Simulation summary

reaction HfH(NH2)(Cp)* → Hf(NH2)(Cp)* + H* on Hf/N-terminated HfN(100) / harmonic transition-state theory on rev-vdW-DF2 (remark: this method missed its lab check on barriers) / log10 of the forward rate constant in s⁻¹ (200 °C) 2.7 / log10 of the forward rate constant in s⁻¹ (300 °C) 4.5 / log10 of the forward rate constant in s⁻¹ (400 °C) 5.8 / log10 of the backward rate constant in s⁻¹ (300 °C, per site at unit coverages) 9.3
GaF3(01-12) with one added GaF3 unit, reaction Ga* + 3 F* + 3 Zn(C2H5)2(g) → Ga(C2H5)3(g) + 3 ZnF(C2H5)(g) at the added Ga atom (originally bonded to 6 F), surface unit cell of 2.01 nm² / HSE06-D3(BJ)//r2SCAN+rVV10 (remark: r2SCAN+rVV10 missed its lab check on which materials etch) / overall reaction energy per atom removed 1.72 eV